We ran DFT (LDA) on a two-dimensional crystal of VTe2 and found that its largest on-site spin moment is 0.727 Bohr magnetons.

When SrCoMn2O6 [C2/m] is calculated with DFT-r2SCAN, the largest on-site spin moment is 3.410 Bohr magnetons.

When Sr2ZrMnO6 [Fm-3m, #225] is calculated with PBE+U, the largest on-site spin moment is 3.010 Bohr magnetons.

We ran DFT-r2SCAN on Li5CoOF5 [Cmmm, #65] and found that its largest on-site spin moment is 2.650 Bohr magnetons.

We ran DFT-PBE on FeAl2F9 [P-3m1] (+1% biaxial strain in the (0001) plane) and found that its largest on-site spin moment is 4.186 Bohr magnetons, its strain energy is 1.159 meV/atom and its average in-plane stress (σxx + σyy)/2 (tensile > 0) is 1.572 GPa.

We ran MS2 on Cs6CoZnCl10 [I-42m] and found that its largest on-site spin moment is 2.437 Bohr magnetons.

We ran PBE+U on Sc2Cr2O7 [I41/amd, #141] and found that its largest on-site spin moment is 2.070 Bohr magnetons.

When La2Fe2AlB2 [C2/c, #15] is calculated with DFT-PBE, the largest on-site spin moment is 0.000 Bohr magnetons.

When LiFeAs2O7 [C2, #5] is calculated with DFT-r2SCAN, the largest on-site spin moment is 4.170 Bohr magnetons. Measurements on it find an ordered moment of 4.28 μB (for Fe, incommensurate spiral structure, neutron powder diffraction).

We ran DFT-r2SCAN on RbFeGe3O8 [C2, #5] and found that its largest on-site spin moment is 4.050 Bohr magnetons.

When Li4MnFe3O8 [P-1] is calculated with DFT-r2SCAN, the largest on-site spin moment is 4.090 Bohr magnetons.

We ran DFT-PBE on CoRu [Pm-3m, #221] (lattice fixed to that of CoFe) and found that its largest on-site spin moment is 1.224 Bohr magnetons.

We ran DFT-r2SCAN on CuCrSi2O6 [C222, #21] and found that its largest on-site spin moment is 3.000 Bohr magnetons.

When a two-dimensional crystal of AgCrP2Se6 (uniaxial strain εyy = +3.6%, y in-plane and ⊥ shortest lattice vector) is calculated with DFT-HSE06, the largest on-site spin moment is 3.137 Bohr magnetons.

When YFeVO4 [P21/m] is calculated with DFT-r2SCAN, the largest on-site spin moment is 3.680 Bohr magnetons.

When CsK2Mn2O4 [Fddd, #70] is calculated with PBE+U, the largest on-site spin moment is 4.330 Bohr magnetons.

When Ca3LaVO6 [C2/c] is calculated with PBE+U, the largest on-site spin moment is 1.810 Bohr magnetons.

When FeAl2O4 [Fd-3m] (-2% uniaxial strain along [110]) is calculated with DFT-PBE, the largest on-site spin moment is 3.477 Bohr magnetons, the strain energy is 2.557 meV/atom and the uniaxial stress σ (positive in tension) is -4.275 GPa.

We ran DFT-PBE on G-phase Cr6Ni16Si7 and found that its largest on-site spin moment is 0.000 Bohr magnetons.

We ran DFT-r2SCAN on CdNi2Nb2O9 [Cmc21, #36] and found that its largest on-site spin moment is 1.220 Bohr magnetons.

When CuAgGeO3 [Pmm2, #25] is calculated with DFT-PBE, the largest on-site spin moment is 0.104 Bohr magnetons.

We ran DFT-PBE on Zr2Fe3Ni [P63/mmc, #194] and found that its largest on-site spin moment is 1.680 Bohr magnetons.

We ran DFT-PBE on Y2ZrNi4Si6 [I4/mmm, #139] and found that its largest on-site spin moment is 0.000 Bohr magnetons.

When CuNi2O4 [Fd-3m] (+1.6% biaxial strain in the (001) plane, other dimensions held) is calculated with DFT-PBEsol, the largest on-site spin moment is 0.192 Bohr magnetons and the strain energy is 5.410 meV/atom.